DFT results

Hf at the Σ13 (510)[001] STGB in bcc Mo, segregation site: most open Mo, boundary area per solute atom = 0.76 nm² / DFT (r2SCAN) (remark: this method missed its lab check) / segregation energy from a substitutional site in bulk Mo (negative if bound) -1.05 eV
SiH₄ adsorbed on Si-terminated CoSi₂(111) precovered with 3.4 acac per nm², 1.49 nm² cell, acac: acetylacetonate / optB88-vdW//rev-vdW-DF2 (remark: the same calculation in rev-vdW-DF2 missed its lab check on clean surfaces; the surface itself rearranges; the layer rearranges into a lower form than its reference; the layer has a lower arrangement that the search missed; the clean surface's cell may differ in width) / change in adsorption energy from the clean surface (positive if weaker) -0.02 eV
Ru(CH₂CHCHCH₂)(CO)₃* → Ru(CH₂CHCHCH)(CO)₃* + H* on Ru(0001) precovered with 7.5 NH/nm², in-plane cell area 1.59 nm² / harmonic transition-state theory on rev-vdW-DF2 (remark: this method missed its lab check on clean surfaces' barriers; a ligand is bound by another atom than usual; the layer has a lower arrangement that the search missed; may be too fast, as any rise to the separated fragments isn't counted) / log10 of the forward rate constant in s⁻¹ (200 °C) 9.6 / log10 of the forward rate constant in s⁻¹ (300 °C) 10.2 / log10 of the forward rate constant in s⁻¹ (400 °C) 10.5
atomic H coadsorbed with a pre-existing I adlayer (8.6 atoms nm⁻²) on Al-terminated Al₃Ti(110), in-plane cell area 1.4 nm² / RPBE//rev-vdW-DF2 (remark: the same calculation in rev-vdW-DF2 missed its lab check on clean surfaces; the surface itself rearranges; the layer rearranges into a lower form than its reference; an adsorbed state may be short-lived; the search may have missed a lower arrangement of the layer; may include a further rebuilding of the surface) / formation energy (against H2(g)) -0.11 eV / change in adsorption energy from the clean surface (positive if weaker) -0.12 eV